Compound	Symmetry	System	Method	Remark	Result
bixbyite In2O3	Ia-3	interstitial N, charge +1, spin 1, about C1 symmetry, nucleus: In with 5 O at 2.07 to 2.22 Å and 1 N at 2.42 Å, 2.42 Å from the atom with the most spin	r2SCAN on HSE06 geometries	-	e²Qq/h of ¹¹⁵In 134 MHz; net unpaired spin inside the atomic Voronoi polyhedron 0.019 electrons
MgCl₂(101̄4) surface	-	ligand transfer Cl* + Sn(acac)2 → acac* + SnCl(acac), which hands acac to a top Mg atom (originally bonded to 5 Cl), surface area of 1.56 nm² per cell	rev-vdW-DF2//r2SCAN+rVV10	r2SCAN+rVV10 missed its lab check on barriers; a lower path may exist	activation energy Ea, referenced to the adsorbed state 0.63 eV; transition-state energy vs. reactants at infinite separation -0.95 eV; Ea,rev (from an intermediate) 0.28 eV; overall energy barrier, desorption included (largest energy rise from any state to any later state) 0.99 eV
threefold-coordinated C atom with one dangling bond and three Si neighbours, near the interface between SiO₂ and the polar (0001) and (000-1) faces of 4H-SiC (model no. 4)	-	0.8 Å into the 4H-SiC from interface 2, the C face, (000-1), of 4H-SiC against SiO2, total charge 0, reaction: C• + H2 → C-H + H	DFT-HSE06	one path at one site in one model; this method missed its lab check	forward barrier height 0.57 eV; reverse barrier 0.59 eV; reaction energy, ΔE -0.02 eV
Nb3Sb	Pm-3n	r2SCAN structure	DFT-r2SCAN	-	ρ₀λ product (constant mean free path approximation) 31.5 ×10⁻¹⁶ Ω m²
α-cristobalite SiO₂(101) with single silanols (one OH per surface Si) at 4.9 per nm²	-	reaction O-SiH2(NEt2)* → O-SiH2(NHEt)* + CH2=CH2 (alkene elimination; following O-H* + SiH2(NEt2)2 → O-SiH2(NEt2)* + HNEt2; the grafted Si is bonded to one O of the surface), A = 1.63 nm² per surface cell	HSE06-D3(BJ)//r2SCAN+rVV10	not checked against measurements	reaction energy including product desorption 0.91 eV; E_rxn, adsorbed final state, no desorption 0.91 eV; desorption energy of the gaseous product 0.00 eV
gas-phase SiH₂ClBr fragmenting into SiH₂Cl and atomic bromine	-	-	r2SCAN-D4//ωB97X-D3(BJ)	not checked against measurements	dissociation energy at 0 K 3.90 eV
SiO2 on Si(001) (model 3)	-	Si atom (bonded to 3 O at 1.64 Å and 1 Si at 2.43 Å; 1.4 Å into the amorphous SiO2 from the interface) in a stack	HSE06 ΔSCF	atoms' shifts narrowly missed their lab check; one small model of the interface; the frozen core made Si's shifts 12% too large in test molecules; includes this model's interface dipole	Si 2p BE shift (reference: mean Si⁰ peak position inside the Si layer) 3.12 eV
N(CH₃)₃(ads) on Cu(111)	-	-	RPBE//rev-vdW-DF2	the same calculation in rev-vdW-DF2 missed its lab check	adsorption energy, with more negative values meaning stronger binding 0.18 eV; E_form (ref. CH₄(g), NH₃(g), H₂(g)) 3.34 eV
NH₂(ads) on F-precovered Ir(111) with an F areal density of 9.7 × 10^14 cm⁻²	-	in-plane cell area 1.03 nm²	rev-vdW-DF2	this method missed its lab check on clean surfaces	ΔE_form (ref. NH₃(g) and H₂(g)) -1.06 eV; change in adsorption energy relative to the clean surface (positive = weaker binding) -0.56 eV
amorphous Si3N4 with 4.3 NH2 and 4.3 NH per nm²	-	reaction N-H* + Hf(MeCp)2Me(OMe) → N-Hf(MeCp)2Me* + MeOH (Hf(MeCp)2Me(OMe) = methoxo(methyl)bis(methylcyclopentadienyl)hafnium) at a full inhibitor layer of acetic acid (bound by AcOH + NH2* → C2H3O2* + NH3; 4.3 per nm²), less one molecule per cell,, 1.16 nm² cell	HSE06-D3(BJ)//r2SCAN+rVV10	not checked against measurements; a spectator ligand has slipped on or left its metal; its edge-sharing tetrahedra may be unusually reactive; one patch of a glass that a learned potential made; the slab has a lower form	ETS − E(separated reactants) 1.38 eV; activation energy Ea referenced to the adsorbed state 2.49 eV; inhibitor-induced shift in transition-state energy (inhibited minus uninhibited surface, each at its best site) 1.62 eV; reaction energy from the separated reactants to the adsorbed products 1.02 eV; energy of the separated products relative to the separated reactants 1.38 eV
tetragonal Pd₄Nb₅As₄	I4/m, No. 87	after r2SCAN structural relaxation	r2SCAN + Boltzmann transport with a constant mean free path	this method missed its lab check	normal Hall coefficient at 295 K (low field along a, negative for n-type conduction) 2.09 ×10⁻¹⁰ m³/C; low-field ordinary RH (295 K, H ∥ c) 7.15 ×10⁻¹⁰ m³/C; direction-averaged ordinary low-field Hall coefficient RH at 295 K (negative for electrons) 3.78 ×10⁻¹⁰ m³/C
amorphous oxide with a metal composition of In:Ga:Zn = 2:3:1	-	Zn atom (bonded to 4 O; 3.88 Å from the defect) at interstitial H (charge -1; as H on metal; nearest metals Ga at 1.5 Å, Ga at 1.9 Å, Ga at 3.1 Å, Ga at 3.6 Å and In at 3.8 Å)	HSE06 on r2SCAN geometries	such values missed their lab check; a learned potential made the glass; usually not the lowest form at this charge; includes a lasting rearrangement of the glass	QCC C_Q for Zn-67 24.0 MHz
amorphous Al₂O₃ with 7.2 OH per 100 Å² of surface	-	reaction C4H10O3P* + H* → BuPO3H2 at a full inhibitor layer of butylphosphonic acid (bound by BuPO3H2 + OH* → PC4H10O3* + H2O; 5.4 per nm²), A = 1.11 nm² per cell	transition-state theory on r2SCAN+rVV10	this method missed its lab check on layers' densities and losses; a higher saddle may lie on the way; one patch of a glass that a learned potential made; the slab has a lower form	Ea(forward, 250 °C) in the Arrhenius rate law 1.19 eV; decadic logarithm of the prefactor k0 (in s⁻¹) for the forward step at 250 °C 13.0; log10 of the first-order rate constant of the forward reaction in s⁻¹ at 250 °C 1.6
Al-doped m-Hf₀.₅Zr₀.₅O₂ (P21/c), 6.25 cat% Al, with 1.56% compensating O vacancies	-	polar-phase (111) in-plane lattice, ε∥ = -2%, this phase in its lowest-energy epitaxial orientation, single quasirandom Hf₁₅Zr₁₅Al₂O₆₃ supercell	HSE06 on r2SCAN+rVV10 geometries	not checked against measurements; the monoclinic phase is strongly distorted	calculated E_gap (counting any defect levels) 5.58 eV
SnCl₄ on an initially clean TiO₂(101) surface, anatase polymorph	-	molecular adsorption, coverage 0.86 nm⁻²	r2SCAN+rVV10	-	deformation energy of the surface 0.86 eV; ΔE_def of the adsorbate 1.08 eV; adsorbate-surface interaction energy relative to the deformed fragments -3.54 eV; nonlocal dispersion component of E_ads -0.53 eV; ΔZPE_ads 0.03 eV; highest normal-mode wavenumber of the adsorbate in the harmonic approximation 386 cm^-1
amorphous InGaZnO₄ generated with a cooling rate of 270 K/ps	-	O atom (bonded to 1 In, 1 Ga and 2 Zn; 3.71 Å from the defect) at an O vacancy holding one H (charge -1; as H on metal; the missing O was bonded to 2 In and 1 Ga; nearest metals In at 1.8 Å, Ga at 2.1 Å, In at 2.4 Å, In at 3.5 Å and Ga at 3.5 Å)	DFT-r2SCAN	such values missed their lab check; a learned potential made the glass; it may ionize in a larger cell; metals trap two of the electrons, and in HSE06 such forms are almost never as stable as charge +1; the sign means little, as η is near 1	¹⁷O quadrupole coupling constant (C_Q) -2.42 MHz; quadrupolar asymmetry 0.97
gas-phase dissociation Mo(OMe)⁺ → Mo⁺ + OCH3	-	-	ωB97M-V//ωB97X-D3(BJ)	not checked against measurements	energy change on dissociation at 0 K 2.82 eV
amorphous oxide with a metal composition of In:Ga:Zn = 5:1:3	-	In atom (bonded to 6 O; to 5 O without the defect; 3.60 Å from the defect) at an O vacancy (charge 0; the missing O was bonded to 3 In and 1 Ga; nearest metals In at 2.0 Å, In at 2.1 Å, In at 2.3 Å, Ga at 2.6 Å and In at 3.5 Å)	DFT-r2SCAN	not checked against measurements; a learned potential made the glass; it may ionize in a larger cell; with the core hole its sign may differ	In 1s binding energy shift in the initial-state approximation, relative to the In mean in the pristine film -0.26 eV; In 1s binding energy shift without final-state effects, relative to the same atom in the absence of the defect -0.18 eV
gaseous 2-C4F8	-	name: (E)-octafluoro-2-butene	binary-encounter-Bethe (BEB) theory on Hartree-Fock orbitals with an ωB97M-V threshold	not checked against measurements	energy of the electron-impact ionisation cross-section maximum 124 eV
Si(100) 2×1 with both atoms of every dimer bearing one H	-	etch step (*Ge)(*Si)(*SiH)SiF + HF(g) + H2O(g) → (*Si)(*SiH)SiF2 + *GeH + H2O(g) (HF breaking the Si-Ge back bond, with H2O as the proton's relay; Ge in place of one of the site's Si neighbours), surface area of 1.18 nm² per cell	HSE06-D3(BJ)//r2SCAN+rVV10	r2SCAN+rVV10 missed its lab check on barriers; a higher saddle may lie on the way; the saddle covers only a later part of the step; the saddle covers only part of the step	reverse barrier from the adsorbed products 1.25 eV
clean Mo(110)	-	reaction MoO2(acac)2 → MoO(acac)2* + O* (MoO2(acac)2 = bis(acetylacetonato)dioxomolybdenum) at a full inhibitor layer of butanethiol (bound by BuSH → C4H9S* + ½ H2; 5.9 per nm²), 1.54 nm² supercell, gas pressure 10 Pa	transition-state theory on rev-vdW-DF2//r2SCAN+rVV10	not checked against measurements; from a constrained structure, not a true saddle; with estimated vibrations	log k (base 10, k in s⁻¹) for the surface reaction from the adsorbed state at 250 °C -46.1
Ge–Si bond oxidation in Ge(SiH₃)(OH)₂-SiH₃ (SiGe cluster model) by aqueous H₂O₂	-	stepwise oxidation mechanism, 2 additional explicit waters, etchant concentration 1 mol/L	LC-ωPBE-D3(BJ)/SMD//B3LYP-D4	this method missed its lab check; the change with temperature is unreliable; ωB97M-V's barriers for Ge and SiGe are far above those from measured etch rates	log10 of the per-bond transition state theory rate in s⁻¹ at 80 °C in 1 M etchant -5.9
gas-phase reaction Ga(iPr-fmd) → Ga + iPr-fmd	-	iPr-fmd: N,N'-diisopropylformamidinato	a collision-limit estimate on CCSD(T)//PBE0-D3(BJ)	not checked against measurements	common logarithm of an upper bound on the high-pressure-limit rate constant in s⁻¹ at 200 °C -22.1; common logarithm of an upper bound on the high-pressure-limit rate constant in s⁻¹ at 300 °C -15.3; common logarithm of an upper bound on the high-pressure-limit rate constant in s⁻¹ at 400 °C -10.4
gas-phase ligand exchange between CrO₂Cl₂ and BH₃ to form CrH(O)₂Cl and BH₂Cl	-	-	ωB97M-V//ωB97X-D3(BJ)	-	Eckart transmission coefficient for the highest-energy transition state at 100 °C 1; Eckart transmission coefficient for the highest-energy transition state at 200 °C 1; Eckart transmission coefficient for the highest-energy transition state at 300 °C 1; Eckart transmission coefficient for the highest-energy transition state at 400 °C 1
gaseous [CuF]2	-	name: copper monofluoride dimer	ωB97M-V without VV10//ωB97X-D3(BJ)	-	μ 6.79 D
4H-silicon carbide	-	Al_Si-Cᵢ, 4H polytype, charge 0, spin 1/2, on the quasi-cubic site of Si, about Cs symmetry, nucleus: Si with 4 C at 1.85 to 1.90 Å, 4.54 Å from the atom with the most spin, mean of 2 alike	DD-PBE0 on HSE06 geometries	-	net unpaired spin inside the atomic Voronoi polyhedron 0.005 electrons
amorphous oxide with a metal composition of In:Ga:Zn = 1:3:6	-	Zn atom (bonded to 4 O; 3.85 Å from the defect) at an O vacancy (charge +2; the missing O was bonded to 1 Ga and 2 Zn; nearest metals Zn at 1.9 Å, Ga at 2.4 Å, Zn at 2.5 Å, Ga at 2.8 Å and Zn at 3.6 Å)	DFT-r2SCAN	not checked against measurements; a learned potential made the glass; without the cell's charged background, about 0.2 eV higher per unit of positive charge; with the core hole its sign may differ	Zn 1s binding energy shift in the initial-state approximation, relative to the Zn mean in the pristine film -0.11 eV; Zn 1s binding energy shift without final-state effects, relative to the same atom in the absence of the defect -0.01 eV
bare W(110)	-	reaction HfCp(NMe2)3 → Hf(C5H5)(NMe2)2* + NMe2* (HfCp(NMe2)3 = (cyclopentadienyl)tris(dimethylamido)hafnium) at a full inhibitor layer of methanesulfonic acid (bound by MeSO3H → CH3SO3* + ½ H2; 6.1 per nm²), 1.48 nm² cell, gas at 10 Pa	transition-state theory on r2SCAN+rVV10	not checked against measurements; a surface atom is drawn up, over an unknown barrier; from a constrained structure, not a true saddle; its electronic state is in doubt; with estimated vibrations	base-10 logarithm of the Arrhenius A factor for reaction from the adsorbed precursor state in s⁻¹ at 250 °C 8.2; log k (base 10, k in s⁻¹) for the surface reaction from the adsorbed state at 250 °C -68.4
amorphous oxide with a metal composition of In:Ga:Zn = 4:2:3	-	O atom (neighbours Ga at 1.84 Å (which has 4 O), Ga at 1.86 Å (4 O), Ga at 1.94 Å (5 O)), defect-free quenched configuration #4, spectral broadening 1 eV, measured ZnO peak used as the energy calibration standard	LAK with a full core hole on r2SCAN geometries	not checked against measurements; a learned potential made the glass	maximum cross-section σ_max of the 1st of 2 O K-edge absorption peaks 1.25 Mb; cross section at the 2nd of 2 maxima in the O K-edge NEXAFS 0.64 Mb
isolated slab with 8 metal-atom layers built from bulk P42/nmc HfO₂ in the (112) orientation	-	HCl adsorbed on both surfaces at 3 per 36 Å² each, indexed to lattice parameters 3.6, 3.6 and 5.2 Å	PBEsol on r2SCAN+rVV10 geometries	not checked against measurements; it may have no barrier to the lower form; sensitive to the arrangement of H; only metastable	unsigned vacuum potential jump ΔV_vac between opposite faces 0.00 eV
amorphous oxide with a metal composition of In:Ga:Zn = 2:2:1	-	O atom (neighbours In at 2.02 Å (which has 5 O), In at 2.06 Å (5 O), In at 2.32 Å (6 O)), defect-free quenched configuration #3, spectral broadening 1 eV, measured ZnO peak used as the energy calibration standard	r2SCAN with half a core hole	such values missed their lab check; a learned potential made the glass	X-ray absorption onset E_onset at the O K edge (0.25 Mb criterion) 530.79 eV; O K-edge XAS centroid (528–548 eV) 538.14 eV; 1st peak energy in O K-XANES (of 2 peaks) 532.6 eV; O K-edge XAS peak position (peak 2 of 2) 536.6 eV
gaseous [BH2(NH2)]2	-	-	PBE0-D3(BJ)	-	electric dipole moment 0.10 D; orbital energy of the HOMO -8.01 eV; calculated HOMO/LUMO gap, ΔEH-L 7.76 eV; ZPE 273.3 kJ/mol; S° at T = 298 K 275 J/(mol K); harmonic wavenumber of the strongest infrared band 2556 cm^-1